First-principles data

aminated monoclinic HfO$_2$(001) with bridging NH$_2$ at 3.8 per nm² and bridging OH at 3.8 per nm², etch step *Hf + *OH + HF(g) + NH3(g) → *Hf-F + H2O(g) + NH3(g) (HF turning OH into H2O, with NH3 as the proton's relay), simulation cell with a 1.06 nm² cross-section parallel to the surface / ωB97M-V//r²SCAN+rVV10 (remark: not checked against measurements; other bonds change too; the barrier may be largely the molecule's release from another site; the surface is metastable, as it has a lower form) / reverse barrier (from the adsorbed products) 0.79 eV / overall barrier (largest rise from any state to a later one, desorption included) 1.57 eV
three-coordinated Si dangling-bond site (all three neighbours O) near the interface of SiO$_2$ on a Si(001) substrate, interface model 2, 2.6 Å into the amorphous SiO2 from interface 1, total charge 0, reaction: Si-H + H2O → Si-OH + H2 / RPBE (remark: one path at one site in one model; the products have a lower arrangement; not checked against measurements) / reverse barrier 2.55 eV / reaction energy (final less initial state) -0.39 eV